compound, symmetry, system, method, E(ε) − E(0) [meV/atom], uniaxial normal stress (compression negative) [GPa]
GeSe2 (germanium diselenide), I-42d, +1.5% strain applied along the [001] axis, PBEsol, 0.207, 0.149